Computed values

With G0W0 with spin-orbit coupling, we obtain for triclinic NbTeSI2 (space group No. 2) a calculated band gap of 1.80 eV.
With r2SCAN+D4, we obtain for rhombohedral scandium sesquiselenide (space group No. 166) a shear modulus of 21 GPa and a Young's modulus of 51 GPa.
Calculations on orthorhombic Pt9Pd4Hf2 (space group No. 65) with r²SCAN yield a formation energy of -0.60 eV/atom.
Calculations on trigonal GaScAgYO5 (space group No. 157) with r²SCAN yield a volume of 13.2 Å³/atom.
With HSE06+D3, we obtain for AlGeSe (space group R-3m) a volume of 23.3 Å³/atom.
With r2SCAN+U+rVV10, we obtain for tetragonal VTaO5 (space group No. 85) a net magnetic moment of 0.00 μB/atom.
With r2SCAN+rVV10, we obtain for tetragonal BeZn2HgTe4 (space group No. 115) a formation energy of -0.39 eV/atom.
With r²SCAN, we obtain for Na2HgCl4 (space group Fd-3m) an electronic permittivity by r2SCAN of 2.92.